Simulation summary

With ωB97X-D3(BJ), we obtain for the gas-phase reaction WCl4F + HF → WCl3F2 + HCl a r(W–Cl) of the reacting bond in the first reactant of 2.23 Å, a Mayer bond order in reactant 1 of the W–Cl bond involved in the reaction of 1.25, a Hirshfeld charge of W in the first reactant of 0.61 e, an internuclear distance of the reacting H–F bond in the second reactant of 0.93 Å and a Mayer bond order of the reacting H-F bond in the second reactant of 0.97.
Calculations on the first-order saddle point on the gas-phase protolysis pathway from WO(CH3O)Cl3 + CH3OH to WO(CH3O)2Cl2 + HCl (singlet path) with ωB97X-D3(BJ) yield a breaking W–Cl bond length of 2.83 Å, a W-Cl Mayer bond order (breaking bond) of 0.39, a breaking H–O bond length of 1.31 Å, a H-O Mayer bond order (breaking bond) of 0.31, a forming W–O bond length of 1.99 Å and a forming-bond W-O Mayer BO of 0.78.
With ωB97X-D3(BJ), we obtain for the first-order saddle point on the gas-phase protolysis pathway from WHCl5 + H2 to WH2Cl4 + HCl (singlet path) a breaking W–Cl bond length of 2.61 Å, a W-Cl Mayer bond order (breaking bond) of 0.55, a H···H distance (breaking bond) of 1.07 Å, a H-H Mayer bond order (breaking bond) of 0.30, a forming W–H bond length of 1.82 Å and a forming-bond W-H Mayer BO of 0.57.